According to rev-vdW-DF2, the reaction RhCl(CO)2* → RhCl(CO)* + CO* on Rh(111) precovered with 23.8 B per nm² (1.01 nm² cell) (remark: the layer has a lower arrangement that the search missed; the barrier may be too high, as the path starts above the reactants' lowest state; the surface itself rearranges; the layer rearranges into a lower form than its reference) has a d(Rh–C) at the transition state for the bond being cleaved of 2.66 Å, a ν‡ (magnitude of the imaginary frequency, fixed slab) of 90 cm⁻¹, a net atomic Bader charges summed over the adsorbate in the transition state of -0.59 e and a zero-point vibrational energy correction to the forward reaction barrier of 0.01 eV.